RPBE//rev-vdW-DF2 predicts that Si$_2$H$_6$(ads) → SiH$_3$SiH$_2$(ads) + H(ads) on Mo(110) at a N(CH$_3$)$_2$ precoverage of 4.5 nm⁻² (surface cell area 1.12 nm²) (remark: it may split as it lands; the saddle is mainly another motion than the bond's breaking; the reactant is unbound in this method, so this means little) has an activation energy from the adsorbed reactant of 1.64 eV.
rev-vdW-DF2 predicts that COH* → OH* + C* on O/Ru(0001) (O precoverage = 9.8 nm⁻²) (surface cell area 1.02 nm²) (remark: this method missed its lab check on clean surfaces' barriers; the barrier may be too high, as the path starts above the reactants' lowest state) has an activation energy from the adsorbed reactant of 2.22 eV, an E$_a$ of the reverse step, with the products adsorbed apart as the reference of 1.14 eV and an E$_{TS}$(covered) − E$_{TS}$(clean), both relative to the gas phase of 1.51 eV.